Calculated properties

Calculations on a Zn atom (bonded to 4 O; 2.04 Å from the defect) at an O vacancy holding one H (charge -1; as H on metal; the missing O was bonded to 2 Ga and 2 Zn; nearest metals Zn at 2.0 Å, Ga at 2.0 Å, Zn at 2.0 Å, Ga at 2.4 Å and Zn at 3.3 Å) in InGaZnO4 (amorphous) with r²SCAN (remark: such values missed their lab check; a learned potential made the glass; metals trap two of the electrons, and in HSE06 such forms are almost never as stable as charge +1) yield a ⁶⁷Zn NMR quadrupolar coupling parameter C_Q of 29.4 MHz and an EFG asymmetry parameter η of 0.81.